{"compound": "Si(111), each top Si atom capped by one H, after adsorption of 6.9 H nm⁻²", "system": "periodic surface cell, 1.15 nm² in area", "method": "HSE06//r²SCAN+rVV10", "remark": "a rebuilt layer, which a real surface needn't reach; r2SCAN+rVV10 missed its lab check on level shifts", "VBM of the upper half of the slab vs. vacuum [eV]": -5.30, "lowest unoccupied state in the upper half of the slab, referenced to the vacuum level [eV]": -3.48}